At the DFT (r2SCAN) level, a Ca2N(11-20) slab (R-3m, #166) (5.3 Å thick film) shows a surface energy of 0.99 J/m2.
According to DFT (PBEsol), NaMo3Se3 (P63/m) has a volume of 20.4 Å³/atom.
At the DFT-LDA level, a sheet of HfTe2 (P-3m1) (4 layers) shows a density of states within about 0.2 eV of the Fermi level of 0.306 states/eV per atom.
At the DFT (PBE) level, N substituting for C in Ta3AlC2 (P63/mmc) (1 in 16) shows a density of states within about 0.4 eV of the Fermi level of 0.215 states/eV per atom.
At the DFT (PBE) level, an InBP2(11-20) slab (R3m, #160) (7.4 Å thick film) shows an ionization energy of 4.99 eV.
According to HSE06@PBE, an InAlPAs(11-20) slab (R3m, #160) (4.1 Å thick film) has a theoretical smallest direct gap of 2.684 eV.
According to DFT (r2SCAN), orthorhombic NiSi (Pnma, #62) has a density of states within about 0.4 eV of the Fermi level of 0.264 states/eV per atom.
At the revPBE level, a two-dimensional crystal of WMoO6 (Amm2, #38) (layer number N = 1) (remark: doubtful) shows an electron affinity of 7.82 eV.
At the Stillinger-Weber (force field) level, a Cd2Zn3S4Se(11-20) slab (R3m, #160) (7.9 Å thick film) shows a surface energy of 0.99 J/m2.
At the DFT-LDA level, a two-dimensional crystal of AlGa2N3 (Fmm2, #42) (layer number N = 1) shows an electron affinity of 2.96 eV.
According to DFT (PBE), substitutional nickel on the silicon site (Ni_Si) in LuRu2Si2 (I4/mmm, #139) (1 out of 10) has a substitution energy of 2.36 eV.
According to PET-MAD-S 1.6 (machine-learned potential), a neutral cadmium-on-beryllium antisite defect (Cd_Be) in Cd3BeS2Se2 (Cmm2, #35) (32-atom supercell, elemental reference states) has a defect formation energy of 0.52 eV.
At the DFT (r2SCAN) level, Zr substituting for Ti (site 4 of 4) in Ti7CN6 (R-3m) (14.3% Zr) shows a lattice constant a of 3.038 Å, a lattice constant c of 52.22 Å, a mean distance from the doped site to its 6 nearest neighbours of 2.249 Å and a change in volume per atom of 3.866 %.
According to DFT (PBE), a Ga2Al2Sb3As(11-20) slab (R3m, #160) (6.5 Å thick film) has an ionization energy of 4.85 eV.
At the optB88-vdW level, a Hf2N2O(100) slab (C2/m, #12) (17.8 Å thick film) shows an electron affinity of 2.93 eV.
At the DFT (PBE) level, Nb4PBr (P4mm, #99) shows a volume of 20.3 Å³/atom.
According to PET-MAD-S 1.6 (machine-learned potential), substitutional silicon on the germanium site (Si_Ge) (next to 3 Ir and 6 Pd) in IrPdGe (P31m, #157) (1 out of 9) has a substitution energy of -0.87 eV.
At the PBE+D3(BJ) level, a sheet of TaMoS4 (Pm) (2 layers) shows a cleavage energy of 0.60 J/m2.
According to DFT (PBE), Al4P3Sb (Cm, #8) has a density of 2.923 g/cm³, a mean distance to the nearest neighbour of 2.415 Å, a lattice constant a of 13.32 Å, a lattice constant b of 4.016 Å, a lattice constant c of 6.960 Å and a β of the conventional cell of 100.0 °.
According to PET-MAD-S 1.6 (machine-learned potential), Mg6As2BiSb (Fmm2) has a volume of 26.7 Å³/atom.
At the PET-OMAD-S (machine-learned potential) level, substitutional gold on the silver site (Au_Ag) in AgMg2GaS4 (Pmn21, #31) (1 out of 4) shows a substitution energy of 0.60 eV.
According to DFT (PBEsol), a neutral germanium vacancy (V_Ge) in B20 CoGe (Co-rich environment, 32 atoms per supercell) has a defect formation energy of 1.46 eV.
At the WC level, the (010) surface of Al3P2As (Imm2) (11.8 Å film) shows an ionization energy of 5.49 eV.
At the DFT (PBEsol) level, the (110) surface of PbSnTe2 (P4/mmm) (9.5 Å film) shows an ionization energy of 4.09 eV.